DFT results

Compound	Theory	Remark	Result
lead zirconate (001) [Pbam]/gallium arsenide (110) [F-43m] interface	r2SCAN+rVV10	-	work of separation 0.760 J m⁻²; d_min (film–substrate) 1.95 Å; interface dipole Δ -1.75 eV
germanium selenide (100) [Pnma]/tungsten diselenide (0001) [P6_3/mmc] interface	r2SCAN+rVV10	-	work of separation 0.413 J m⁻²; d_min (film–substrate) 3.44 Å; interface dipole Δ 0.0478 eV
AuSn4(010) [Ccce]/titanium nitride (100) [Fm-3m] interface	r2SCAN+rVV10	-	work of separation 0.956 J m⁻²; d_min (film–substrate) 2.92 Å; contact potential difference Φ(AuSn4) − Φ(TiN) 1.59 eV
P63/mmc V2AlC(0001) on F-43m CdS(111)A	r2SCAN+rVV10	this method failed a lab check: work of separation	work of separation 2.90 J m⁻²